We ran ωB97M-V//ωB97X-D3(BJ) on the unimolecular decomposition of SeF2(g) to SeF(g) and F(g) (remark: not checked against measurements) and found that its bond dissociation energy at 0 K is 3.54 eV.
When the reaction Si-H* + GaMe3 → Si-GaMe2* + CH4 (ligand exchange on a hydrogen-ended surface) on H-saturated Si(100)-(2×1) dimer surface, one H per dimer atom (periodic surface cell, 1.18 nm²) is calculated with transition-state theory on ωB97M-V//r²SCAN+rVV10 (remark: not checked against measurements), the log10 of the rate constant of crossing the barrier in s⁻¹ (from the adsorbed state, 300 °C) is 0.4 and the log10 of the rate constant of crossing the barrier in s⁻¹ (from the adsorbed state, 400 °C) is 2.2.